Crystal & Space group & System & Functional & Remark & Result \\
\hline
beta-Ga2O3 & C2/m & N on O's site next to a vacancy of O, on the O site with 3 Ga neighbours at a mean 1.91 Å and the O site with 4 Ga neighbours at a mean 2.01 Å, net spin 1 μB at charge 0 and 0 μB at charge -1, in a metastable form at charge -1 & r²SCAN + one-dimensional multiphonon theory with HSE06 coupling & one charge is never the lowest (negative U); such values missed their lab check badly, and real capture can be far faster & direct multiphonon-emission cross section for conduction-band electron capture at room temperature, q = 0 5e-14 cm² \\
alpha-quartz silica & - & P$_{Si}$–Sn$_{Si}$, total magnetic moment 1 μB for q = 0 and 0 μB for q = -1, metastable configuration at q = 0 & HISS + one-dimensional multiphonon theory with HSE06 coupling & one vibration describes it poorly; such values missed their lab check badly, and real capture can be far faster & direct multiphonon-emission cross section for conduction-band electron capture at room temperature, q = 0 1.2e-17 cm² \\
c-boron nitride & - & Cr$_{B}$, net magnetization 3 μB (q = 0), 4 μB (q = -1) & HISS + one-dimensional multiphonon theory with HSE06 coupling & such values missed their lab check badly, and real capture can be far faster & direct multiphonon-emission cross section for conduction-band electron capture at room temperature, q = 0 6.1e-19 cm² \\
GaN (gallium nitride) & - & Mg$_{Ga}$–V$_{N}$, net magnetization 1 μB (q = +1), 0 μB (q = 0) & HSE06 + one-dimensional multiphonon theory & one charge is never the lowest (negative U); other routes probably dominate; such values missed their lab check badly, and real capture can be far faster & direct multiphonon-emission cross section for conduction-band electron capture at room temperature, q = +1 3.2e-19 cm²; direct multiphonon-emission cross section for conduction-band electron capture at 150 K, q = +1 1.3e-20 cm²; direct multiphonon-emission cross section for conduction-band electron capture at 450 K, q = +1 4.3e-18 cm²; electron capture coefficient C$_{n}$ at room temperature by direct multiphonon capture, initial charge state +1 8.5e-12 cm³/s; E$_{a}$ of the electron capture cross section around 300 K, defect initially in charge state +1 0.16 eV \\
rutile titanium dioxide & P4$_{2}$/mnm, no. 136 & Pt$_{Ti}$, net magnetization 1 μB (q = +1), 0 μB (q = 0) & HISS + one-dimensional multiphonon theory with HSE06 coupling & the carrier changes its orbital on the way; depends on the cell's size; the host also self-traps holes; from an extrapolated curve; near or past the s-wave limit, so it only shows fast capture; such values missed their lab check badly, and real capture can be far faster & hole capture cross section by direct multiphonon emission at room temperature for the defect in charge state 0 2e-14 cm² \\
4H-silicon carbide & - & N$_{C}$–V$_{C}$, on a hexagonal C lattice site and a quasi-cubic C lattice site, respectively, total spin moment 1 μB in the 0 charge state and 0 μB in the -1 charge state & HSE06 + one-dimensional multiphonon theory & such values missed their lab check badly, and real capture can be far faster & direct multiphonon-emission cross section for conduction-band electron capture at room temperature, q = 0 1.2e-17 cm²; direct multiphonon-emission cross section for conduction-band electron capture at 150 K, q = 0 1.1e-17 cm²; direct multiphonon-emission cross section for conduction-band electron capture at 450 K, q = 0 1.5e-17 cm²; electron capture coefficient C$_{n}$ at room temperature by direct multiphonon capture, initial charge state 0 2.3e-10 cm³/s; E$_{a}$ of the electron capture cross section around 300 K, defect initially in charge state 0 0.01 eV \\
monoclinic hafnium oxide & - & Sc$_{Hf}$–Cu$_{i}$, net magnetization 0 μB (q = +2), 1 μB (q = +1) & HSE06 + one-dimensional multiphonon theory & the host also self-traps holes; such values missed their lab check badly, and real capture can be far faster & hole capture cross section by direct multiphonon emission at room temperature for the defect in charge state +1 2e-17 cm²; hole capture cross section by direct multiphonon emission at 150 K for the defect in charge state +1 3e-18 cm²; hole capture cross section by direct multiphonon emission at 450 K for the defect in charge state +1 4.2e-17 cm²; direct multiphonon rate coefficient for hole capture at room temperature into the defect with initial charge q = +1 1.3e-10 cm³/s; local Arrhenius activation energy of the cross-section for capturing a hole at charge +1, near 300 K 0.06 eV \\
ZnO (zinc oxide) & - & In$_{Zn}$–H$_{i}$, total magnetic moment 1 μB for q = +1 and 0 μB for q = 0, metastable configuration at q = 0 & r²SCAN + one-dimensional multiphonon theory with HSE06 coupling & one charge is never the lowest (negative U); the pair isn't bound at some charges; one charge would lose its carrier to a band; other routes probably dominate; such values missed their lab check badly, and real capture can be far faster & hole capture cross section by direct multiphonon emission at room temperature for the defect in charge state 0 2.6e-19 cm² \\
A-lanthanum oxide & - & Ti$_{La}$, net magnetization 0 μB (q = -1), 1 μB (q = -2) & r²SCAN + one-dimensional multiphonon theory with HSE06 coupling & the spin is unsure; a lower electronic state was found; from an extrapolated curve; such values missed their lab check badly, and real capture can be far faster & direct multiphonon-emission cross section for conduction-band electron capture at room temperature, q = -1 3.4e-19 cm² \\
tetragonal germanium dioxide & - & N$_{O}$, total magnetic moment 0 μB for q = +5 and 1 μB for q = +4, metastable configuration at q = +4 & HSE06 + one-dimensional multiphonon theory & it has rearranged away from the named sites; the same atoms are lower as another defect; an unsure charge correction; from an extrapolated curve; near or past the s-wave limit, so it only shows fast capture; such values missed their lab check badly, and real capture can be far faster & direct multiphonon-emission cross section for conduction-band electron capture at room temperature, q = +5 1.4e-11 cm²; direct multiphonon-emission cross section for conduction-band electron capture at 150 K, q = +5 2.6e-11 cm²; direct multiphonon-emission cross section for conduction-band electron capture at 450 K, q = +5 9.3e-12 cm²; electron capture coefficient C$_{n}$ at room temperature by direct multiphonon capture, initial charge state +5 0.00031 cm³/s; E$_{a}$ of the electron capture cross section around 300 K, defect initially in charge state +5 -0.02 eV \\
beta-Si3N4 & P63/m & C on N's site next to a vacancy of N, on the N site with 3 Si neighbours at a mean 1.73 Å and the N site with 3 Si neighbours at a mean 1.74 Å, net spin 1 μB at charge -1 and 0 μB at charge -2, in a metastable form at charge -2 & r²SCAN + one-dimensional multiphonon theory with HSE06 coupling & the pair isn't bound at some charges; depends on where the coupling is taken; such values missed their lab check badly, and real capture can be far faster & direct multiphonon-emission cross section for conduction-band electron capture at room temperature, q = -1 1.1e-18 cm² \\
cubic yttrium oxide & - & Ni$_{Y}$, Y site type: 6 × O at mean 2.28 Å, spin polarization 1 μB at q = 0 and 2 μB at q = -1 & HSE06 + one-dimensional multiphonon theory & the host also self-traps holes; from an extrapolated curve; near or past the s-wave limit, so it only shows fast capture; such values missed their lab check badly, and real capture can be far faster & hole capture cross section by direct multiphonon emission at room temperature for the defect in charge state -1 2e-14 cm²; hole capture cross section by direct multiphonon emission at 150 K for the defect in charge state -1 3.9e-14 cm²; hole capture cross section by direct multiphonon emission at 450 K for the defect in charge state -1 1.3e-14 cm²; direct multiphonon rate coefficient for hole capture at room temperature into the defect with initial charge q = -1 1.3e-07 cm³/s; local Arrhenius activation energy of the cross-section for capturing a hole at charge -1, near 300 K -0.03 eV \\
AlN (aluminum nitride) & - & O$_{i}$, total magnetic moment 1 μB for q = -1 and 0 μB for q = -2, metastable configuration at q = -1 & DD-r²SCAN + one-dimensional multiphonon theory with HSE06 coupling & one charge is never the lowest (negative U); such values missed their lab check badly, and real capture can be far faster & direct multiphonon-emission cross section for conduction-band electron capture at room temperature, q = -1 6.2e-23 cm² \\
diamond cubic Si & Fd-3m & In on Si's site next to interstitial O, net spin 1 μB at charge 0 and 0 μB at charge -1 & DD-r²SCAN + one-dimensional multiphonon theory with HSE06 coupling & the pair isn't bound at some charges; one vibration describes it poorly; from an extrapolated curve; near or past the s-wave limit, so it only shows fast capture; such values missed their lab check badly, and real capture can be far faster & hole capture cross section by direct multiphonon emission at room temperature for the defect in charge state -1 1.1e-13 cm² \\
CdTe (cadmium telluride) & - & Mo$_{Cd}$, net magnetization 3 μB (q = +1), 4 μB (q = 0) & HSE06 + one-dimensional multiphonon theory & from an extrapolated curve; such values missed their lab check badly, and real capture can be far faster & hole capture cross section by direct multiphonon emission at room temperature for the defect in charge state 0 1.6e-18 cm²; hole capture cross section by direct multiphonon emission at 150 K for the defect in charge state 0 1.2e-21 cm²; hole capture cross section by direct multiphonon emission at 450 K for the defect in charge state 0 2.5e-17 cm²; direct multiphonon rate coefficient for hole capture at room temperature into the defect with initial charge q = 0 2.1e-11 cm³/s; local Arrhenius activation energy of the cross-section for capturing a hole at charge 0, near 300 K 0.21 eV \\
InP (indium phosphide) & - & In$_{P}$, net magnetization 1 μB (q = -1), 0 μB (q = -2) & DD-r²SCAN + one-dimensional multiphonon theory with HSE06 coupling & depends on where the coupling is taken; such values missed their lab check badly, and real capture can be far faster & direct multiphonon-emission cross section for conduction-band electron capture at room temperature, q = -1 1.4e-18 cm² \\